Cr1 S2 Tl1 (space group R3m) | PBE with ACBN0's U's | mean ACBN0 U_p of the most electronegative anion: 3.5 eV
cubic barium metastannate (space group Pm-3m) | PBE with ACBN0's U's | mean ACBN0 U_p of the most electronegative anion: 7.6 eV